Computed values

crystal & symmetry & system & theory & remark & result \\
\hline
dissociation of adsorbed MoO$_{2}$Cl$_{2}$ into adsorbed MoOCl$_{2}$ and O on NH-precovered Mo(110) (7.1 NH per nm²) & - & 1.12 nm² cell & harmonic transition-state theory on r2SCAN+rVV10//rev-vdW-DF2 & the same calculation in rev-vdW-DF2 missed its lab check on clean surfaces' barriers; the layer rearranges into a higher form than its reference, and a lower one may exist; an adsorbed state may be short-lived; it may split as it lands; the layer has a lower arrangement that the search missed; the search may have missed a lower arrangement of the layer; may be too fast, as any rise to the separated fragments isn't counted & log10(k$_{f}$/s⁻¹) at 200 °C 7.9; log10(k$_{f}$/s⁻¹) at 300 °C 8.7; log10(k$_{f}$/s⁻¹) at 400 °C 9.3 \\
AlTi & P4/mmm & H in an interstitial position, under 1 bar of H2, if no compound forms & RPBE on rescaled r2SCAN geometries & not checked against measurements; run without spin, though r2SCAN would give the crystal moments & common logarithm of the equilibrium H-to-host atom ratio in solid solution at 100 °C -4.6; common logarithm of the equilibrium H-to-host atom ratio in solid solution at 400 °C -4.2; common logarithm of the equilibrium H-to-host atom ratio in solid solution at 800 °C -3.9 \\